DFT results

Q: What does transition-state theory on r2SCAN+rVV10 give for one HF molecule in amorphous carbon-doped silicon oxide (SiCOH) with a methyl/Si molar ratio of two thirds (represented by Si27C18O45H54) (bottleneck of one cell, d(center–nearest atom) = 2.43 Å in the unperturbed host, guest–host d_min = 2.20 Å for H···H) (remark: not checked against measurements; the glass is a bond-switching model; a lower path may be missing; uncertain by an order of magnitude or more; a real film may be far more permeable)?
A: The log10 of the permeability in mol/(m s Pa) (that cell's, dilute gas, 200 °C) is -10.9 and the log10 of the permeability in mol/(m s Pa) (that cell's, dilute gas, 400 °C) is -11.3.

Task: estimate the transition-state theory on r2SCAN+rVV10 result for one Kr atom in hybrid organosilica glass (SiCOH) with CH2 substituted for one in four bridging oxygens (simulation cell Si32C16O48H32) (in the ring of 8 Si, 2 C and 6 O atoms forming one cell's bottleneck, centered 1.7 Å from the closest atom of the undeformed glass, with a closest contact of 2.77 Å between Kr and H) (remark: not checked against measurements; the glass is a bond-switching model; uncertain by an order of magnitude or more; a real film may be far more permeable).
Answer: log10 of the permeability in mol/(m s Pa) (that cell's, dilute gas, 200 °C) -23.6 and log10 of the permeability in mol/(m s Pa) (that cell's, dilute gas, 400 °C) -20.7